Calculated properties

1. a free-standing (010) film of 6 cation layers cut from polar orthorhombic (Pca21) HfO2, polar axis c, 2×1 cell, bare, doped with 2 Gd for Hf and 1 O vacancy per 53 Å² cell, dopants in the outermost cation layer at the face with the higher vacuum level before doping: PBEsol on r²SCAN+rVV10 geometries (remark: the same calculation in r2SCAN+rVV10 missed its lab check; includes the doped film's leaving its phase with the dopants in the middle) ΔE_seg with respect to the film centre (negative favours segregation) 0.276 eV per Gd
2. a free-standing (001) film of 6 cation layers cut from antipolar orthorhombic (Pbca) ZrO2, indexed on a 10.1 × 5.3 × 5.1 Å cell, bare, doped with 2 Gd for Zr and 1 O vacancy per 53 Å² cell, dopants in the outermost cation layer: one-shot HSE06 on r²SCAN+rVV10 orbitals and geometries (remark: the same calculation in r2SCAN+rVV10 missed its lab check; includes a lasting rearrangement of the host; the doped film is only metastable with the dopants in the middle; includes a rearrangement of a face with the dopants in the middle) ΔE_seg with respect to the film centre (negative favours segregation) -0.498 eV per Gd